Simulation summary

bare Al(111) substrate, ordered monolayer of the phosphonic acid C12H27O3P (R-PO(OH)2 → RPO3H* + ½ H2, R = dodecyl), packing density 4.84 molecules/nm², 1 per supercell by rev-vdW-DF2 (remark: not checked against measurements) → Φ_bare 4.32 eV
bare Ta(110) substrate, ordered monolayer of the carboxylic acid C8H8O2 (R-COOH → RCOO* + ½ H2, R = benzyl), packing density 3.72 molecules/nm², 2 per supercell by optB88-vdW on rev-vdW-DF2 geometries (remark: not checked against measurements; noisy by about 0.05 eV) → Φ_bare 4.99 eV
bare Ag(111), ordered monolayer of the thiol C11H25NS (R-SH → RS* + ½ H2, R = 11-aminoundecyl), 5.56 molecules per nm², 2 per cell by rev-vdW-DF2 (remark: not checked against measurements) → Φ_bare 4.77 eV
bare Pd(111) substrate, ordered monolayer of the phosphonic acid C18H39O3P (R-PO(OH)2 → RPO3H* + ½ H2, R = octadecyl), packing density 4.36 molecules/nm², 2 per supercell by BEEF-vdW on rev-vdW-DF2 geometries (remark: not checked against measurements; r2SCAN+rVV10's magnetism here may be an artefact) → Φ_bare 5.47 eV